yttrium zinc silicide (Y$_2$Zn$_2$Si$_3$) (space group Cmcm) by r2SCAN meta-GGA → wavelength of the dip in R(λ) 410 nm, reflectivity at the dip 52 %
intermetallic Ta$_2$Co$_3$Ru (space group P6$_3$/mmc), 99Ru Mössbauer spectrum by r2SCAN meta-GGA → chemical isomer shift of Ru relative to ruthenium metal 0.24 mm/s, eQV_zz(Ru) -0.07 mm/s, electric field gradient (EFG) V$_{zz}$ at ruthenium nuclei -0.89 ×10²¹ V/m², Ru quadrupolar asymmetry parameter η$_Q$ 0.75
Nb$_3$Sb$_2$S$_6$ (space group P6$_3$/mcm) by r2SCAN meta-GGA → elastic constant C$_{11}$ 149 GPa, elastic constant C$_{12}$ 47.5 GPa, elastic constant C$_{13}$ 25.0 GPa, elastic constant C$_{33}$ 158 GPa, elastic constant C$_{44}$ 9.9 GPa
intermetallic SrCuAu$_{11}$ (space group C2/m) by r2SCAN meta-GGA → ratio of absorption cross-section to particle volume for a small sphere suspended in water at wavelengths of 400 to 700 nm 27 μm²/μm³, ratio of absorption cross-section to particle volume for a small sphere suspended in water at wavelengths of 700 to 1350 nm 3.5 μm²/μm³
silver germanide (Ag$_5$Ge) (space group Cmmm) by r2SCAN meta-GGA → Ag 4d PDOS at E$_F$ (states/eV/Ag atom) 0.052, Ge 4s PDOS at E$_F$ (states/eV/Ge atom) 0.062, Ge 4p PDOS at E$_F$ (states/eV/Ge atom) 0.74
calcium magnesium tungsten nitride (CaMg$_2$WN$_4$) (space group Pmn2$_1$) by r2SCAN meta-GGA → elastic constant C$_{44}$ 50.7 GPa, elastic constant C$_{55}$ 71.7 GPa, elastic constant C$_{66}$ 64.3 GPa
strontium iron ruthenium oxide (Sr$_8$Fe$_2$Ru$_2$O$_{13}$) (space group C2/m) by r²SCAN+SOC → orbital magnetic moment of iron with spins along the b axis 0.018 Bohr magnetons, orbital magnetic moment of ruthenium with spins along the b axis 0.111 Bohr magnetons, Fe orbital magnetic moment (spin quantization axis along [1 0 −0.82]) 0.016 Bohr magnetons, Ru orbital magnetic moment (spin quantization axis along [1 0 −0.82]) 0.016 Bohr magnetons
intermetallic Ca$_5$PtAg$_2$ (space group Pbam) by r2SCAN meta-GGA → Ca 3d PDOS at E$_F$ (states/eV/Ca atom) 0.42, Pt 5d PDOS at E$_F$ (states/eV/Pt atom) 0.059, Ag 4d PDOS at E$_F$ (states/eV/Ag atom) 0.021
ICl (space group P2$_1$/c) by r²SCAN+rVV10 → shortest I–Cl bond length 2.40 angstrom
intermetallic HfIrPdAl (space group F$\bar{4}$3m) by r2SCAN meta-GGA → ΔH$_f$ -0.9 eV/atom
intermetallic La$_8$IrPd$_2$ (space group C2/m) by r2SCAN meta-GGA → product of resistivity and electron mean free path along the least favourable axis 32.2 ×10⁻¹⁶ Ω m², spin polarisation of the current 9 %
BaLa2VO5 (space group Immm) by r²SCAN+U → largest sphere-integrated spin magnetisation 1.94 Bohr magnetons
intermetallic Hf$_5$TiFe$_6$ (space group Immm) by r2SCAN meta-GGA → ΔH$_f$ -0.1 eV/atom
RhKGeO$_4$ (space group Imma) by r²SCAN shifted to the HSE06 gap → static refractive index n(0) 2.15, high-frequency relative permittivity 4.62, 589 nm refractive index 2.23, static electronic birefringence 0.313, optical birefringence at 589 nm 0.389, Abbe value 17
intermetallic YMg$_4$Pt (space group Pmma) by r2SCAN meta-GGA → DOS at the Fermi level 0.47 per eV per atom
La3Au3Zn (space group C2/m) by r2SCAN meta-GGA → DOS at E$_F$ with SOC 0.80 per eV per atom